First-principles data

With B3PW91, we obtain for MgMnHfSe4 (space group No. 74) a calculated widest gap in the density of states around EF of 1.214 eV, a calculated gap between the highest occupied and lowest unoccupied levels of 1.214 eV and a largest single-site spin moment (m_max) of 4.458 μ_B. Calculations on SrIrGe3 (space group No. 107) with SevenNet-0 (machine-learned potential) yield an atomic volume of 21 Å³ per atom. With r2SCAN meta-GGA, we obtain for Ga substituting for Sn (site 1 of 2) in Pd12CuSn3 (space group P4/mmm) (1 in 6) a ΔE_sub of 0.2 eV. With r2SCAN+SOC, we obtain for the (010) ordered GaP0.5As0.5 surface (space group No. 11) (5.9 Å thick film) a conduction band minimum below the vacuum level of 4.8 eV. With GGA-PBEsol, we obtain for Fe13Co3 (space group No. 123) an atomic volume of 11 Å³ per atom. With r2SCAN meta-GGA, we obtain for Y4PdS2 (space group Cmcm) a lattice constant a of 3.826 Å, a b-axis lattice constant of 12.76 Å and a unit-cell parameter c of 13.69 Å. Calculations on the (001) Y2Pt surface (space group No. 62) (13.1 Å thick film) with r2SCAN+D3(BJ)-ATM yield a workfunction of 2.8 eV. With GGA-PBEsol, we obtain for Ba2AuSb (space group P4/mmm) a second-order elastic constant C33 of 58.95 GPa, a second-order elastic constant C44 of 19.70 GPa and a νH of 0.278. With HSE06 hybrid DFT, we obtain for Co at the Ru position (Co_Ru) in YRuGa5 (space group No. 123) (sublattice concentration 1/4) a ΔE_sub of 1.0 eV. With HSE06 hybrid DFT, we obtain for Co3NiPt4 (space group No. 1) an average DOS within approximately ±0.4 eV of the Fermi level of 0.289 states/eV per atom, an electron spin polarization in an energy window around EF of -18.32 % and a largest single-site spin moment (m_max) of 2.296 μ_B. Calculations on a neutral Co-on-S antisite (Co_S) (3-fold site) in Co4InS8 (space group No. 216) (26-atom host supercell) with GGA-PBEsol yield an average DOS within approximately ±0.4 eV of the Fermi level of 0.664 states/eV per atom, an electron spin polarization in an energy window around EF of -20.24 %, a total spin magnetic moment of the cell of 2.475 μ_B and a largest single-site spin moment (m_max) of 1.821 μ_B. With r2SCAN meta-GGA, we obtain for Cr at the Pt position (Cr_Pt) in Cu3Au-type VPt3 (sublattice concentration 1/24) a lattice constant a of 3.898 Å, an average distance from the dopant site to its 12 nearest neighbors of 2.743 Å and a relative change in volume per atom of -0.032 %. Calculations on a neutral O interstitial (O_i) in Si6CGe5 (space group No. 21) (24-atom cell, chemical potentials of the pure elements) with GGA-PBEsol yield a formation energy of -2.2 eV. Calculations on Ag2Zn4AlGaO8 (space group Amm2) with LAK yield a calculated energy gap of 0.8 eV. With PET-MAD-S 1.6 (machine-learned potential), we obtain for the (100) CaAg2Zn2 surface (space group No. 139) (8.2 Å thick film) a surface energy σ of 0.8 J m-2. With r2SCAN+SOC, we obtain for the (100) BaPt4Si4 surface (space group No. 87) (4.2 Å thick film) an average DOS within approximately ±0.2 eV of the Fermi level of 0.516 states/eV per atom. Calculations on the (110) surface of Fe5PtPd3Ni (space group P4mm) (3.7 Å film) with PET-OMat-S (machine-learned potential) yield a surface energy σ of 1.9 J m-2. Calculations on a neutral vacant Cd site (Va_Cd) (next to 6 O) in Cd5B3O9F (space group No. 8) (36-atom cell, chemical potentials of the pure elements) with r2SCAN meta-GGA (remark: doubtful: it includes the strain energy of another functional's geometry) yield a formation energy of 5.2 eV. With GGA-PBEsol, we obtain for a neutral vacant Na site (Va_Na) (site 2 of 2) in Na2CdPbO4 (space group No. 10) (32-atom host supercell) a total spin magnetic moment of the cell of 1 μ_B and a largest single-site spin moment (m_max) of 0.118 μ_B. With HLE16, we obtain for ordered IrAsTe0.25Se0.75 (space group No. 146) a hole effective mass (harmonic mean over directions) of 0.466 m₀ and a median optical excitation energy of 2.932 eV. Calculations on a neutral vanadium-on-Zr antisite in ZrV4W (space group No. 216) (24-atom host supercell) with optB86b-vdW yield an average DOS within approximately ±0.4 eV of the Fermi level of 1.237 states/eV per atom. With r2SCAN+D3(BJ), we obtain for a neutral Sn interstitial in Hf2TaSn2Se10 (space group C2/m) (45-atom cell) (remark: doubtful: the cells may differ in a second way, such as a distortion that only some of them made, so their differences needn't come from the stated change) an average DOS within approximately ±0.4 eV of the Fermi level of 0.213 states/eV per atom. With DFT-LDA, we obtain for a neutral Al-on-Mn antisite (Al_Mn) in CaMn4Al8 (space group No. 139) (26-atom host supercell) (remark: not the ground state; doubtful) an average DOS within approximately ±0.4 eV of the Fermi level of 0.667 states/eV per atom. With GGA-PBEsol, we obtain for the (010) Ca2AuGa surface (space group No. 38) (8.2 Å thick film) a surface energy σ of 0.8 J m-2.